Computed values

an optimally tuned hybrid with spin-orbit coupling gives Cd3In2Se6 in #146 a calculated band gap of 2.03 eV.